When tetragonal SrAl2ZrO6 in P4/mmm is calculated with LDA, the calculated band gap is 1.7 eV.
We ran MACE-MPA-0 (machine-learned potential) on hexagonal Ga2AlP3 in P63mc and found that its volume is 21 Å³/atom.